formula  symmetry  theory  valence-band separation Ev1 − Ev2 [eV]
lanthanum indium oxide  R3̄c  r²SCAN  0.00
C₁₄H₁₃IN₂O₅  Cc  r2SCAN+rVV10  0.01
La₂CuScTe₅  Cmc2₁  r2SCAN+rVV10  0.18
LaAgSeS  R3̄m  r2SCAN+rVV10  0.00
AgBiF₄  P4/mmm  r²SCAN  0.00
RbAg₂NbBr₈  P1̄  r2SCAN+rVV10  0.65
Li₂Zn(CO₃)₂  R3̄  r²SCAN  0.13
CsY₂InSe₄  P6̄m2  r2SCAN+rVV10  0.81
Cs₂CuCl₅  I4mm  r2SCAN+rVV10  0.33
Y3ScTe6  R-3  r2SCAN+rVV10  0.00
Ba2BiCl  R-3m  r2SCAN+rVV10  0.00
BeAl₂Po₄  I4̄  r2SCAN+rVV10  0.00